Computed values

r2SCAN+rVV10 gives AgAlS2 in Pna21 a mass density of 3.93 g/cm3, an energy relative to competing phases of -58 meV per atom and a cohesive energy of 4.16 eV/atom. When AgAlS2 (chalcopyrite, I-42d) is measured, the density is 3.94 g/cm³.

DFT (r2SCAN) gives MnPd12Bi3 in P4/mmm, tetragonal a mass density of 12.22 g/cm3, an energy relative to competing phases of 4 meV per atom, a cohesive energy of 3.98 eV/atom and a DOS(EF) of 0.25 per eV per atom.

r2SCAN+rVV10 gives LiCa2ICl4 in P-1, triclinic a mass density of 2.47 g/cm3 and a cohesive energy of 4.00 eV/atom.

r2SCAN+U predicts that Hf2TiO6 in P2_1/c, monoclinic has a mass density of 8.07 g/cm3 and an energy relative to competing phases of 27 meV per atom.

r2SCAN+U predicts that Mn2ScTaO6 in R3, rhombohedral has a mass density of 6.17 g/cm3 and an energy relative to competing phases of 8 meV per atom.

DFT (r2SCAN) predicts that magnesium ferrite in P4_122, tetragonal has a mass density of 4.57 g/cm3, an energy relative to competing phases of -25 meV per atom and a cohesive energy of 5.28 eV/atom. As measured, MgFe2O4 (cubic, Fd-3m) has a density of 4.52 g/cm³.

rev-vdW-DF2 gives Ge3As2Te6 in P6_3mc, hexagonal a mass density of 6.17 g/cm3 and a DOS(EF) of 0.014 per eV per atom. Measurements on Ge3As2Te6 (trigonal, R-3m) find a density of 6.29 g/cm³ (X-ray density).

DFT (r2SCAN) predicts that Li2CaRuSi in P4/nmm, tetragonal has a mass density of 2.86 g/cm3, an energy relative to competing phases of 41 meV per atom, a cohesive energy of 3.63 eV/atom and a DOS(EF) of 0.52 per eV per atom.

r2SCAN+rVV10 gives Y3AgSiSe7 in P6_3, hexagonal a mass density of 5.69 g/cm3, an energy relative to competing phases of -2 meV per atom and a cohesive energy of 4.85 eV/atom.

r2SCAN+D4 predicts that Bi7Cu8P16TeSe48 in C2, monoclinic has a mass density of 5.26 g/cm3 and an energy relative to competing phases of 21 meV per atom.

rev-vdW-DF2 predicts that niobium pentoxide in Pbam, orthorhombic has a mass density of 5.08 g/cm3 and an energy relative to competing phases of 39 meV per atom. As measured, Nb2O5 (phase not stated) has a density of 4.6 g/cm³ (given as specific gravity).

DFT (r2SCAN) predicts that ZrTa11Ge24 in C222, orthorhombic has a mass density of 10.91 g/cm3, an energy relative to competing phases of 37 meV per atom, a cohesive energy of 5.40 eV/atom and a DOS(EF) of 0.40 per eV per atom.

r2SCAN+U gives Y2AlCrO6 in P2_1/c, monoclinic a mass density of 5.53 g/cm3 and an energy relative to competing phases of 3 meV per atom.

r2SCAN+rVV10 gives Cs3CaSn2Br9 in Ima2, orthorhombic a mass density of 4.13 g/cm3, an energy relative to competing phases of 4 meV per atom and a cohesive energy of 3.31 eV/atom.

rev-vdW-DF2 predicts that TlGa8Br8Cl7 in P1, triclinic has a mass density of 3.75 g/cm3 and an energy relative to competing phases of 53 meV per atom.

r2SCAN+U gives Zn2Fe3RhO8 in R-3m, rhombohedral a mass density of 5.81 g/cm3 and an energy relative to competing phases of -7 meV per atom.

r2SCAN+U gives FeHfO3 in Pnma, orthorhombic a mass density of 8.14 g/cm3 and an energy relative to competing phases of 99 meV per atom.

r2SCAN+rVV10 predicts that Rb2PdPtS3 in Fmmm has a mass density of 5.27 g/cm3 and a cohesive energy of 3.98 eV/atom.

vdW-DF3-opt2 predicts that BaSbTe2F in P2_1/m, monoclinic has a mass density of 5.73 g/cm3.

DFT (r2SCAN) predicts that Mn3Co2Si3 in P6_3/mcm, hexagonal has a mass density of 6.41 g/cm3, a cohesive energy of 4.52 eV/atom and a DOS(EF) of 0.357 per eV per atom.

DFT (r2SCAN) predicts that CdGa2O4 in R-3m has a mass density of 6.27 g/cm3, an energy relative to competing phases of 113 meV per atom and a cohesive energy of 4.30 eV/atom. In the lab, CdGa2O4 (spinel, Fd-3m) shows a density of 6.62 g/cm³ (X-ray density).

DFT (r2SCAN) predicts that HfMoO5 in Pnma has a mass density of 5.40 g/cm3, an energy relative to competing phases of 87 meV per atom and a cohesive energy of 6.47 eV/atom.

DFT (r2SCAN) predicts that Mg4Ir6AuAs6 in Im-3m, cubic has a mass density of 11.20 g/cm3, a cohesive energy of 4.52 eV/atom and a DOS(EF) of 0.389 per eV per atom.

r2SCAN+rVV10 predicts that Heusler Ru2TaGa in Fm-3m has a mass density of 13.03 g/cm3, an energy relative to competing phases of -170 meV per atom and a cohesive energy of 6.85 eV/atom.